Computed values

Formula; Space group; System; Method; Remark; Result
the reaction Al(C2H5)3I* + Cu* → Al(C2H5)2I* + Cu(C2H5)* on Al/Cu-terminated θ-CuAl2(101); -; -; harmonic transition-state theory on optB88-vdW//rev-vdW-DF2; "the same calculation in rev-vdW-DF2 missed its lab check on barriers; a bond is so stretched that an adsorbate may be little more than its pieces; a lower path, on which other bonds change too, may exist; only an estimate, as no saddle converged"; log10 of the backward rate constant in s⁻¹ (300 °C, per site at unit coverages) 2.5
an O vacancy near the interface of orthorhombic Hf0.5Zr0.5O2(100) on amorphous Al2O3; -; 2.8 Å into the orthorhombic Hf0.5Zr0.5O2 from interface 2, at a site bonded to 2 Hf + 2 Zr; r2SCAN meta-GGA; "one site in one model; one charge is only metastable; the same calculation in HSE06 missed its lab check"; transition level above valence band of orthorhombic Hf0.5Zr0.5O2 (-1/-2) 4.62 eV
hydrogenated amorphous silicon carbide (SiC:H) with 42% H (modelled as Si40C44H60); -; reaction Si-Si + H2S → Si-SH + H-Si of one molecule with one Si-Si bond, at one 2.31 Å bond picked as typical, with the attacked Si bonded to 1 H, 2 C and 1 Si, and the leaving Si to 2 C and 2 Si at angles of 103°, 113° and 114° to the bond; r2SCAN+rVV10; the glass is a bond-switching model; "zero-point correction to the energy of the molecule beside the bond before it reacts (relative to the free gas and the empty glass) 0.09 eV; zero-point correction to the reaction energy (from the free gas and the empty glass) 0.10 eV"
glassy Ga₂O₃; -; "Ga atom (bonded to 5 O; 3.87 Å from the defect) at an O vacancy (charge 0; the missing O was bonded to 3 Ga; nearest metals Ga at 1.4 Å, Ga at 1.5 Å, Ga at 2.8 Å, Ga at 3.2 Å and Ga at 3.3 Å)"; HSE06 on r2SCAN geometries; "such values missed their lab check; a learned potential made the glass"; quadrupole coupling C_Q of ⁷¹Ga 11.0 MHz
amorphous oxide with a metal composition of In:Ga:Zn = 3:2:1; -; "nearest metal to an H on metal at an O vacancy holding one H (charge -1; with two electrons trapped on metals)"; HSE06 ΔSCF on r2SCAN geometries; "not checked against measurements; a learned potential made the glass; without the cell's charged background, about 0.2 eV higher per unit of positive charge; most sites may ionize in a larger cell; some sites include a lasting rearrangement of the glass; most sites are probably less stable than at charge +1"; core-level Zn 2p binding-energy shift (relative to its element's mean in the defect-free film, highest of 4 sites where that is Zn) 0.42 eV
*Ir(CH₂CHCH₂)(CO)₃ + *O → *Ir(CH₂CHCH)(CO)₃ + *OH on Ir(100); -; -; optB88-vdW//rev-vdW-DF2; the same calculation in rev-vdW-DF2 missed its lab check; activation barrier from the separately adsorbed reactants 1.29 eV
amorphous In-Zn-O with In:Zn = 1:3; -; "Zn atom (bonded to 4 O; 3.87 Å from the defect) at an O vacancy with one H 2.4 Å away (charge -1; as H on metal; the missing O was bonded to 1 In and 3 Zn; the metals nearest to the vacant site are In at 1.7 Å, Zn at 1.8 Å, Zn at 2.0 Å, Zn at 2.3 Å and In at 3.3 Å)"; r2SCAN meta-GGA; "not checked against measurements; a learned potential made the glass; it may ionize in a larger cell; metals trap two of the electrons, and in HSE06 such forms are almost never as stable as charge +1; without the cell's charged background, about 0.2 eV higher per unit of positive charge; with the core hole its sign may differ"; "initial-state Zn 1s binding-energy shift (relative to its element's mean in the defect-free film) -0.22 eV; initial-state Zn 1s binding-energy shift (relative to the same atom without the defect) -0.05 eV"
HfO2; Pca21; Y on Hf's site next to a vacancy of O, charge 0, spin 1/2, on the O site with 3 Hf at a mean 2.10 Å, about C1 symmetry, nucleus: Hf with 7 O at 2.04 to 2.26 Å, 3.51 Å from the atom with the most spin; HSE06 hybrid DFT; "hardly checked against measurements for such a metal; the electron may be partly the host's own; the orbital term is left out, and may be large; the isotropic part lacks core polarization"; "principal ¹⁷⁷Hf hyperfine value (smallest in size) 18.9 MHz; principal ¹⁷⁷Hf hyperfine value (middle in size) 19.5 MHz; principal ¹⁷⁷Hf hyperfine value (largest in size) 20.9 MHz"
amorphous oxide with a metal composition of In:Ga:Zn = 2:3:1; -; "O atom (of a hydroxyl; neighbours Ga at 1.91 Å (which has 4 O), In at 2.29 Å (6 O), In at 2.52 Å (4 O); H at 0.997 Å; 1.0 Å from the defect) at interstitial H (charge -1; as a hydroxyl; nearest metals Ga at 2.3 Å, Ga at 2.3 Å, Ga at 2.7 Å, In at 2.8 Å and In at 2.9 Å)"; HSE06 on r2SCAN geometries; "such values missed their lab check; a learned potential made the glass; metals trap two of the electrons, and in HSE06 such forms are almost never as stable as charge +1; the sign means little, as η is near 1"; "quadrupole coupling C_Q of ¹⁷O 4.77 MHz; field-gradient asymmetry η 0.99"
dissociation of adsorbed Al(CH₃)₃ into adsorbed Al(CH₃)₂ and CH₃ on the Al/Rh-terminated RhAl(110) surface bearing 3.0 CH₂CHCH₂ per nm²; -; 1.01 nm² of surface per periodic cell; rev-vdW-DF2; this method puts whole depositions too far uphill; reaction energy (each species adsorbed separately) -0.47 eV
near-surface N out-diffusion in Rh(100); -; weakest-bound of 3 N adatoms per supercell (5.2 atoms/nm²), from its preferred site 2.15 to 4.3 Å below the surface to its preferred subsurface site in the top 2.15 Å, others still adsorbed; rev-vdW-DF2; not checked against measurements; "overall barrier (without zero-point energy) 1.19 eV; zero-point correction to the barrier 0 eV; rate prefactor (300 °C) 5.9e+12 s⁻¹"
TaC; Fm-3m; dissolved Ca, rich limits set by the pure elements or spontaneous vacancies, ignoring other compounds; r2SCAN meta-GGA; "this method missed its lab check; this route is in doubt"; "equilibrium activation energy of diffusion by Ta vacancies, from its most stable site (Ta-rich) 8.16 eV; equilibrium activation energy of diffusion by Ta vacancies, from its most stable site (C-rich) 7.53 eV"